First-principles data

melt-quenched amorphous InGaZnO$_{4}$ (quench rate 3 K/ps), O atom (bonded to 1 In, 1 Ga and 1 Zn; 2.98 Å from the defect) at an O vacancy holding one H (charge -1; as H on metal; the missing O was bonded to 2 In and 1 Zn; nearest metals Zn at 1.4 Å, Ga at 1.5 Å, In at 2.4 Å, Zn at 2.9 Å and Zn at 3.5 Å) | DFT-r2SCAN (remark: such values missed their lab check; a learned potential made the glass; metals trap two of the electrons, and in HSE06 such forms are almost never as stable as charge +1) | C_Q (e²qQ/h) of ¹⁷O: 4.16 MHz | EFG asymmetry parameter η: 0.53